Within r²SCAN, the (011) surface of YCu2 (space group Imma) is found to have an E_vac − EF of 3.01 eV.

Within r²SCAN, ZrPdP(100) surface (space group Pnma, No. 62) is found to have an E_vac − EF of 3.23 eV.

Within r²SCAN, HfNbC₂(101̄4) surface (space group R3̄m, No. 166) is found to have an E_vac − EF of 3.57 eV.

Within r²SCAN, the (111) surface of CoPdP (space group P4/nmm) (no spin) is found to have an E_vac − EF of 5.00 eV.